(101̄4) NiCl₂ surface, reaction Ni(CNCH3)* + 2 Cl* → Ni vacancy + NiCl2(CNCH3)(g) at a top Ni atom (originally bonded to 5 Cl), 1.44 nm² surface cell / rev-vdW-DF2//r²SCAN+rVV10 (remark: not checked against measurements; another spin state is close in energy) / E_des of the etch product 2.65 eV
Ge-substituted Rh(110) (one host atom replaced in the top layer) / r²SCAN+rVV10 on rescaled rev-vdW-DF2 geometries (remark: the same calculation in rev-vdW-DF2 missed its lab check on pure metals) / E_f(Ge_Rh) with respect to solid Ge and Rh -2.21 eV / energy change on moving the impurity to this site from an equivalent site 5.2 Å below the surface -1.33 eV